Calculated properties

Task: estimate the r2SCAN+rVV10 result for the band of the O-H stretch of hydrogen-bonded OH bonded to Ga and In (one mode per cell) at the reacting site before the step O-H* + O-AlCl2* → (O)2AlCl* + HCl (earlier: AlCl3 monomer binds at O-H and loses Cl as HCl) on amorphous InGaZnO₄ surface with 6.9 OH groups per nm² (1.2 nm² surface cell) (remark: not checked against measurements; one small patch, and a learned potential made the glass; other bonds also changed, which the equation doesn't show).
Answer: IIR per cell (E ⊥ surface) 15 km/mol